Computed values

formula & space group & system & method & remark & result \\
\hline
tetragonal YScAg₄ & P4/mmm & - & HSE & - & electronic density of states near the Fermi level (within about 0.2 eV) 0.337 states/eV per atom \\
tetragonal OsO₂Cl₂ & I4/mmm & - & DFT-LDA & - & electronic density of states near the Fermi level (within about 0.2 eV) 0.890 states/eV per atom; largest atomic spin magnetic moment 0.001 μB \\
monoclinic Sc₃Se₂S₂ & C2/m & - & rev-vdW-DF2 & - & electronic density of states near the Fermi level (within about 0.2 eV) 0.308 states/eV per atom \\
ScPt₂In & - & (110) surface slab, about 9 Å thick, with Mg for the outermost In & GGA-PBEsol & doubtful & electronic density of states near the Fermi level (within about 0.2 eV) 0.542 states/eV per atom \\
orthorhombic In₂BiTe(110) & Cmcm & 9.1 Å film & GGA-PBEsol & - & electronic density of states near the Fermi level (within about 0.2 eV) 0.295 states/eV per atom \\
tetragonal In₈Sn & I4/mmm & - & rMS-RPBEl & - & electronic density of states near the Fermi level (within about 0.2 eV) 0.442 states/eV per atom \\
monoclinic SnMoSe₄ & Cm & - & HSE & - & electronic density of states near the Fermi level (within about 0.2 eV) 0.326 states/eV per atom \\
ZrRh8Sb2 & Immm & (001) surface, 12.1 Å film & r2SCAN+SOC & - & electronic density of states near the Fermi level (within about 0.2 eV) 0.994 states/eV per atom \\